With r2SCAN+rVV10 with HSE06 band edges, we obtain for an As atom occupying a S lattice site (As_S) in Ba₃ThSe₅S₂ in Imm2, #44 a full width at half maximum of the emission band at 300 K for electron capture at charge 0 of 0.37 eV.